First-principles data

With r2SCAN, we obtain for a Ni atom occupying a Pd lattice site (NiPd) in rhombohedral Au2PdSn3 (space group R-3c, #167) (sublattice concentration 1/4) a density of states within about 0.4 eV of the Fermi level of 0.361 states/eV per atom.
With HSEsol, we obtain for an In atom occupying an Al lattice site (InAl) in triclinic Ag5Al2 (space group P-1, #2) (sublattice concentration 1/8) a density of states within about 0.4 eV of the Fermi level of 0.237 states/eV per atom.
Calculations on Ag substituting for Cu in ZrCuGeAs (space group P4/nmm) (1 in 8) with PBEsol yield a density of states within about 0.4 eV of the Fermi level of 0.188 states/eV per atom.
Calculations on a P atom occupying a Cu lattice site (PCu) in orthorhombic distrontium cuprate (space group Immm, #71) (sublattice concentration 1/5) with PBEsol yield a density of states within about 0.4 eV of the Fermi level of 0.119 states/eV per atom.
With HSE06, we obtain for a neutral Zn-on-Zr antisite in ScZrZn2 (space group P4/mmm) (32-atom cell) a density of states within about 0.4 eV of the Fermi level of 0.520 states/eV per atom.
With PBEsol, we obtain for a Si atom occupying an Al lattice site (SiAl) in tetragonal AlCu2Pt (space group I-4m2, #119) (sublattice concentration 1/8) a density of states within about 0.4 eV of the Fermi level of 0.343 states/eV per atom.
Calculations on orthorhombic Ca2In8Sn (space group Cmmm, #65) with HSE12s yield a density of states within about 0.4 eV of the Fermi level of 0.433 states/eV per atom.
With r2SCAN, we obtain for Ca substituting for Ta in C15 TaV2 (space group Fd-3m) (1 in 8) a density of states within about 0.4 eV of the Fermi level of 1.292 states/eV per atom.
Calculations on monoclinic BrS11Sn6Te4Zr2 (space group Cm, #8) with PBEsol yield a density of states within about 0.4 eV of the Fermi level of 0.235 states/eV per atom.
Calculations on a Zn atom occupying an Au lattice site (ZnAu) in monoclinic AuGaLa6 (space group C2/m, #12) (sublattice concentration 1/4) with HSE06 yield a density of states within about 0.4 eV of the Fermi level of 0.776 states/eV per atom.
Calculations on a Ta atom occupying a Hf lattice site (TaHf) in tetragonal Hf2Ir9Zr (space group P4/mmm, #123) (sublattice concentration 1/4) with WC yield a density of states within about 0.4 eV of the Fermi level of 0.684 states/eV per atom.
With r2SCAN, we obtain for BaNiSi2 (space group P21/m) a density of states within about 0.4 eV of the Fermi level of 0.552 states/eV per atom.
With LDA, we obtain for a neutral vacant O site (VO) (site 3 of 3) in tetragonal Ba2LaO7Ti2 (space group I4/mmm, #139) (cell size N_atoms = 24) a density of states within about 0.4 eV of the Fermi level of 0.398 states/eV per atom.
Calculations on hexagonal Au2Nb (space group P6/mmm, #191) with optB88-vdW yield a density of states within about 0.4 eV of the Fermi level of 0.388 states/eV per atom.
With r2SCAN, we obtain for a Ru atom occupying a Co lattice site (RuCo) in hexagonal CoLa (space group P63/mmc, #194) (sublattice concentration 1/16) a density of states within about 0.4 eV of the Fermi level of 0.585 states/eV per atom, a spin polarisation near the Fermi level of 8.56 %, a net spin moment of the cell of 7.973 μB and a largest spin moment on one atom of 1.139 μB.
With HSE12s, we obtain for a neutral vacant Si site (VSi) (site 8 of 8) in monoclinic CGeSi2 (space group Cm, #8) (cell size N_atoms = 48) a density of states within about 0.4 eV of the Fermi level of 0.114 states/eV per atom.
Calculations on a neutral vacant B site (VB) (site 2 of 6) in orthorhombic B20Na3 (space group Cmmm, #65) (cell size N_atoms = 46) with r2SCAN+D3(BJ)-ATM yield a density of states within about 0.4 eV of the Fermi level of 0.065 states/eV per atom.
With OFR2, we obtain for a Zr atom occupying an Y lattice site (ZrY) in tetragonal CFe2Ga2Y (space group P4/mmm, #123) (sublattice concentration 1/4) a density of states within about 0.4 eV of the Fermi level of 0.626 states/eV per atom.
With optB88-vdW, we obtain for L12 Pt3Sn (space group Pm-3m) a density of states within about 0.4 eV of the Fermi level of 0.338 states/eV per atom.
Calculations on a Zn atom occupying a Pd lattice site (ZnPd) (site 2 of 3) in rhombohedral Pd4Zr3 (space group R-3, #148) (sublattice concentration 1/16) with r2SCAN yield a density of states within about 0.4 eV of the Fermi level of 0.710 states/eV per atom.
With PBEsol, we obtain for orthorhombic In2Pd (space group Fddd, #70) a density of states within about 0.4 eV of the Fermi level of 0.354 states/eV per atom.
Calculations on Nb substituting for Rh in RhCo3 (space group Pm-3m) (1 in 8) with HSE06 yield a density of states within about 0.4 eV of the Fermi level of 0.360 states/eV per atom, a spin polarisation near the Fermi level of -36.54 %, a net spin moment of the cell of 54.66 μB and a largest spin moment on one atom of 2.163 μB.
Calculations on a neutral Cu-on-Zn antisite in Hf3Cu2Zn3 (space group P-62m) (24-atom cell) with HISS yield a density of states within about 0.4 eV of the Fermi level of 0.549 states/eV per atom.
With OFR2, we obtain for an Ag atom occupying a Hf lattice site (AgHf) in tetragonal HfNi2Si2 (space group I4/mmm, #139) (sublattice concentration 1/5) a density of states within about 0.4 eV of the Fermi level of 0.539 states/eV per atom.